According to DFT (PBEsol), TaV5Rh2 in P-4m2 has a density of states within about 0.4 eV of the Fermi level of 0.982 states/eV per atom.
At the DFT (PBEsol) level, orthorhombic Zn₃Pd₅ in Cmmm, #65 shows a density of states within about 0.4 eV of the Fermi level of 0.410 states/eV per atom.
According to DFT-LDA, substitutional hafnium on the iridium site in hexagonal Ca₅Ir₃O₁₂ in P-62m, #189 (1 in 6) has a density of states within about 0.4 eV of the Fermi level of 0.568 states/eV per atom.
At the DFT (PBEsol) level, substitutional bromine on the tellurium site in rhombohedral Pd₂Te₃ in R-3c, #167 (1 in 18) shows a density of states within about 0.4 eV of the Fermi level of 0.524 states/eV per atom.
At the r2SCAN+rVV10 level, a neutral Sb vacancy (site 3 of 3) in Ca2RhNi3Sb4 in P-4m2 (30-atom cell) shows a density of states within about 0.4 eV of the Fermi level of 0.569 states/eV per atom.
According to r2SCAN+SOC, substitutional lanthanum on the barium site (14-fold site) in rhombohedral Ba₃Ag₂ in R-3, #148 (1 in 18) has a density of states within about 0.4 eV of the Fermi level of 1.006 states/eV per atom.
At the optB88-vdW level, a neutral calcium antisite on the ruthenium site in cubic Ca₃Ru₄Ga₄ in I-43m, #217 (33-atom cell) shows a density of states within about 0.4 eV of the Fermi level of 0.616 states/eV per atom.
According to r2SCAN+D3(BJ)-ATM, orthorhombic Ir₁₂Cu₁₂Al₂₃Ga in Cmm2, #35 has a density of states within about 0.4 eV of the Fermi level of 0.086 states/eV per atom.
According to DFT (PBEsol), Pb substituting for Ag in Pt9AgCu2 in P4/mmm (1 in 4) has a density of states within about 0.4 eV of the Fermi level of 0.855 states/eV per atom.
At the DFT (r2SCAN) level, substitutional mercury on the gallium site in chromium gallium carbide MAX phase (1 in 8) (remark: doubtful) shows a density of states within about 0.4 eV of the Fermi level of 0.607 states/eV per atom, a spin polarisation near the Fermi level of 36.57 % and a net spin moment of the cell of 21.4 μB.
At the r2SCAN+D3(BJ) level, cubic ZnRu₇Si₈ in Fd-3m, #227 (far pair) shows a density of states within about 0.4 eV of the Fermi level of 0.212 states/eV per atom and an interaction energy of the pair (negative for attraction) of -0.120 eV.
According to hybrid DFT (HSE06), trigonal Hf₅TaC₄N₂ in P-3m1, #164 has a density of states within about 0.4 eV of the Fermi level of 0.153 states/eV per atom.
At the DFT (r2SCAN) level, substitutional cobalt on the nickel site in cubic V₆IrNi in Pm-3, #200 (1 in 4) shows a density of states within about 0.4 eV of the Fermi level of 0.931 states/eV per atom.
At the DFT (r2SCAN) level, triclinic CoAl₆ in P-1, #2 shows a density of states within about 0.4 eV of the Fermi level of 0.388 states/eV per atom.
According to DFT (r2SCAN), tetragonal La₂FeIn₈ in P4/mmm, #123 (remark: not the ground state) has a density of states within about 0.4 eV of the Fermi level of 0.492 states/eV per atom, a spin polarisation near the Fermi level of -12.95 % and a largest spin moment on one atom of 2.661 μB.
According to r2SCAN+D3(BJ), orthorhombic CaPdIn₄ in Cmcm, #63 has a density of states within about 0.4 eV of the Fermi level of 0.334 states/eV per atom.